First-principles data

Task: estimate the r²SCAN result for cubic Pr12Ni6Zn(211) (Im-3) (spin-restricted) (remark: perhaps lowered by a distortion).
Answer: surface energy 0.94 J/m²

Task: estimate the r²SCAN result for rhombohedral Sc3CrO6(21-31) (R-3).
Answer: surface energy 1.53 J/m²

Q: What does r2SCAN+rVV10 give for tetragonal Si2BAs(114) (I-42d) (remark: may be polar)?
A: The surface energy is 1.74 J/m².

Q: What does GGA-PBEsol give for the (111) surface of Zr3HgO (Pm-3m)?
A: The surface energy is 1.66 J/m².

Q: What does r²SCAN give for orthorhombic ScFe4Si2(211) (Pnnm)?
A: The surface energy is 2.12 J/m².

Task: estimate the r²SCAN result for orthorhombic Fe3Ir5(221) (Cmmm).
Answer: surface energy 2.32 J/m²

Q: What does r2SCAN+rVV10 give for tetragonal CaZnF4(114) (I41/a)?
A: The surface energy is 0.79 J/m².

Q: What does r²SCAN give for the (0001) surface of NaGeIO6 (P312)?
A: The surface energy is 0.41 J/m².

Q: What does r²SCAN give for tetragonal Zr2Cd(103) (I4/mmm)?
A: The surface energy is 1.51 J/m².

Q: What does r²SCAN give for eta′-Cu6Sn5(21-1)?
A: The surface energy is 0.89 J/m².

Q: What does r²SCAN give for tetragonal Mg2CoAl8(113) (P4/mmm) (spin-restricted)?
A: The surface energy is 1.10 J/m².

Task: estimate the r2SCAN+rVV10 result for the (110) surface plane of stephanite (Ag5SbS4).
Answer: surface energy 0.58 J/m²